Simulation summary

melt-quenched amorphous InGaZnO4 (quench rate 270 K/ps), Zn atom (bonded to 4 O at 1.85 to 2.09 Å), pristine structure from quench run 2 by r2SCAN with semicore states (remark: such values missed their lab check; a learned potential made the glass) => ⁶⁷Zn quadrupolar coupling constant C_Q -39.1 MHz
Cu (Fm-3m), substitutional Al-Cl pair (both on Cu sites), 108-site supercell, pair separation 4.46 Å, lattice-site separation 4.37 Å, 2 common host neighbors by PBEsol on rescaled r2SCAN geometries (remark: the same calculation in r2SCAN missed its lab check on indium's pairs in Cu and Ag) => pair binding energy (positive when binding is favorable) -0.015 eV
a-In-Zn-O (cation ratio In:Zn = 1:3), In atom (with a share of the trapped electrons; neighbours O at 2.20, 2.21, 2.32 and 2.32 Å; nearest metal Zn at 2.87 Å; 1.9 Å from the defect) at an O vacancy (charge 0; the missing O was bonded to 1 In and 3 Zn; nearest metals Zn at 1.7 Å, In at 1.9 Å, Zn at 1.9 Å, Zn at 2.2 Å and Zn at 3.0 Å) by LAK ΔSCF on r2SCAN geometries (remark: not checked against measurements; a learned potential made the glass; it may ionize in a larger cell) => ΔE_B(In 3d) with respect to the pristine-film In average -0.50 eV
bcc Mo, interstitial nitrogen (N_i) diffusion, path: the lowest for long-range travel by r2SCAN (remark: the same calculation in PBEsol missed its lab check) => lowest eigenvalue of the saddle-point elastic dipole tensor relative to the orientation-averaged ground state (positive for lattice expansion) -2.3 eV, intermediate principal value of the saddle-point elastic dipole tensor relative to the orientation-averaged ground state (positive = expansive) 5.0 eV, maximum eigenvalue of the elastic dipole difference P_saddle − ⟨P_gs⟩, with ⟨ ⟩ the average over orientations (positive = expansive) 5.0 eV
diamond cubic Si (Fd-3m), B on Si's site next to interstitial Li, charge 0, C3v symmetry, local vibrational mode: the highest of 2, mainly a stretch of Si-B by r2SCAN => fraction of the mode's kinetic energy localized on the defect's B atom 0.83, squared amplitude of the normalized mass-weighted eigenvector on a Si atom 2.09 Å from the defect B 0.10, fraction of the mode's kinetic energy localized on the defect's Li atom 0.05, angle between ⟨111⟩ and the displacement of the defect B atom 0 deg
4H-SiC (P63mc), nearest-neighbor P_C–C_i pair, 4H structure, charge state +1, at the carbon site coordinated by 4 silicon atoms at 1.89 Å by r2SCAN (remark: such values missed their lab check) => initial-state C 1s core-level binding energy shift relative to the pristine crystal for an atom 0.9 Å from the defect center 0.92 eV, initial-state C 1s core-level binding energy shift relative to the pristine crystal for an atom 2.2 Å from the defect center 0.65 eV, initial-state C 1s core-level binding energy shift relative to the pristine crystal for an atom 2.7 Å from the defect center 0.07 eV, initial-state C 1s core-level binding energy shift relative to the pristine crystal for an atom 2.8 Å from the defect center 0.27 eV, initial-state C 1s core-level binding energy shift relative to the pristine crystal for an atom 2.9 Å from the defect center 0.41 eV, initial-state C 1s core-level binding energy shift relative to the pristine crystal for an atom 3.1 Å from the defect center 0.53 eV
a-In-Zn-O (cation ratio In:Zn = 2:1), O atom (bonded to 3 In and 1 Zn at 1.93 to 2.30 Å), pristine structure from quench run 2 by r2SCAN with semicore states (remark: such values missed their lab check; a learned potential made the glass) => ¹⁷O quadrupole coupling C_Q (eQV_zz/h) -2.18 MHz
scission of CHNH* into HCN* and H* on γ-TiAl(110) terminated by Al by r2SCAN+rVV10//rev-vdW-DF2 (remark: not checked against measurements; the slab's lower magnetic state isn't used) => energy of reaction with all species adsorbed separately -0.82 eV
β-Si3N4(0001) with surface densities of 6.0 NH2/nm² and 6.0 NH/nm², etch step (*N)2(*NH)Si(NH2) + HF(g) → (*N)2(*NH)SiF + NH3(g) (HF replacing NH2, with a neighbouring group of the surface as the proton's relay), periodic surface cell, 1.50 nm² in area by ωB97M-V//r2SCAN+rVV10 with a CCSD(T) cluster correction (remark: r2SCAN+rVV10 missed its lab check on barriers; a higher saddle may lie on the way; the saddle covers only a later part of the step) => E(TS) − E(adsorbed state) 1.67 eV, energy of the transition state relative to the isolated reactants 1.04 eV
HfZrO4 (Pc), C on O's site next to N on O's site, polar orthorhombic phase, Hf and Zr in alternate (001) planes, charge +1, at a 4-fold site of O, C1 symmetry by HSE06 at r2SCAN's lattice => carbon–nitrogen bond distance in the defect center 1.305 Å
dissociation of adsorbed CH3F into CH3* and F* on Si-terminated C54 TiSi2(111) by rev-vdW-DF2 (remark: this method missed its lab check) => forward activation barrier from the adsorbed reactant 0.85 eV, apparent activation barrier, referenced to the gas-phase reactant 0.66 eV
alpha-Al2O3, Sb_Al, overall spin moment 1 μB when the defect charge is +1, 0 μB when it is 0 by DD-r2SCAN + one-dimensional multiphonon theory with HSE06 coupling (remark: one charge is never the lowest (negative U); other routes probably dominate; such values missed their lab check badly, and real capture can be far faster) => σ_n(T = 300 K) for direct multiphonon capture of an electron at a defect of charge +1 1.4e-24 cm²
reaction H2* → 2 H* on Ir(111) precovered with 2.5 (MeCp) per nm², slab area 1.61 × 10⁻¹⁴ cm² per cell by rev-vdW-DF2 (remark: the saddle is mainly another motion than the bond's breaking) => d(H–H) at the saddle point for the bond being cleaved 0.78 Å, transition-state imaginary-mode wavenumber with immobile slab atoms, sign dropped 451 cm⁻¹, total net Bader charge of the adsorbed species in the TS geometry -0.01 e, zero-point energy correction to the forward activation energy 0.03 eV
near-interface oxygen vacancy in a-Al2O3/a-InGaZnO4, distance to interface 2 = 2.0 Å, in a-Al2O3, Al coordination number 2 by HSE06 (remark: one site in one model; shallow levels aren't counted; a lower structure may be missing) => stable charge state across the a-InGaZnO4 band gap 2 e
Ge(100)-(2×1), with one H on each dimer atom, GeH4 adsorbed, 1.28 nm² cell by r2SCAN+rVV10 => Δμ per cell on adsorption (positive for positive end outward) 0.01 e Å, ΔZPE for adsorption 0.03 eV, adsorption entropy from harmonic vibrational frequencies at 250 °C and 1 bar -111 J/(mol K)
gaseous Nb(NtBu)(NEt2)3, name: (tert-butylimido)tris(diethylamido)niobium (TBTDEN) by r2SCAN-D4//ωB97X-D3(BJ) (remark: not checked against measurements) => VIE 6.49 eV, adiabatic ionization potential 6.39 eV, adiabatic electron affinity (EA_a) -0.05 eV, vertical photodetachment energy of the anion 0.60 eV
gas-phase ion-pair dissociation e⁻ + TaH2F3 → TaH2F2⁺ + F⁻ + e⁻ by ωB97M-V//ωB97X-D3(BJ) (remark: not checked against measurements) => thermodynamic threshold energy at 0 K 10.46 eV
adsorbed N(CH3)2 on tetragonal MoSi2(112) (Si termination, Si precoverage 14.5 nm⁻²), slab area 1.65 × 10⁻¹⁴ cm² per cell by optB88-vdW//rev-vdW-DF2 (remark: the same calculation in rev-vdW-DF2 missed its lab check on clean surfaces; the surface itself rearranges; the search may have missed a lower arrangement of the layer) => reaction energy to form it from the gases CH4, NH3 and H2 0.32 eV
intermetallic Ru2Al3 (I4/mmm), interstitial oxygen (O_i) diffusion, fast-diffusion direction, which lies in the (001) plane, H2O/H2 atmosphere at 1 bar per gas, dilute-limit model excluding compound formation by PBEsol + harmonic transition-state theory on rescaled r2SCAN geometries and vibrations (remark: not checked against measurements) => log10 permeability in atoms/(m·s) at 100 °C -1.0, log10 permeability in atoms/(m·s) at 400 °C 8.6, log10 permeability in atoms/(m·s) at 800 °C 13.2
zincblende AlN with 16.7% In cation substitution, stress-free, Al40In8N48 SQS supercell, one configuration by PBEsol (remark: not checked against measurements) => relative energy (wurtzite phase = 0) 29.6 meV per formula unit
bixbyite In2O3 (Ia-3), V_O, minimum-energy configuration at every charge state by HSE06 (remark: not checked against measurements) => ε(+2/+1) − E_v 2.52 eV, rate of change with pressure of E_T − E_V for the (+2/+1) level -2 meV/GPa, rate of change with pressure of E_C − E_T for the (+2/+1) level 39 meV/GPa
HfF4(100) slab with one more HfF4 unit, ligand transfer F* + SiHCl(CH3)2 → Cl* + SiHF(CH3)2, which hands Cl to the added Hf atom (originally bonded to 6 F), periodic surface cell, 1.52 nm² in area by transition-state theory on RPBE//r2SCAN+rVV10 (remark: r2SCAN+rVV10 missed its lab check on barriers) => log10 of the reaction rate per free site (s⁻¹) from the gas at 1 Torr and 150 °C -9.9, log10 of the reaction rate per free site (s⁻¹) from the gas at 1 Torr and 250 °C -8.0, log10 of the reaction rate per free site (s⁻¹) from the gas at 1 Torr and 350 °C -6.6
TiF* + H* → Ti* + HF* on the aluminum-terminated (110) surface of Al3Ti by harmonic transition-state theory on RPBE//rev-vdW-DF2 => log10(k_rev/s⁻¹) at 300 °C, per site at unit coverages 11.1
AlN(0001) with 3/4 ML NH2 and 1/4 ML NH3 on the top-layer Al atoms, reaction N-H* + MoOCl4 → N-MoOCl3* + HCl, 1.00 nm² of surface per supercell by r2SCAN+rVV10 (remark: not checked against measurements; other bonds change too; the polar slab has an unscreened field) => energy of the separated products relative to the separated reactants -0.68 eV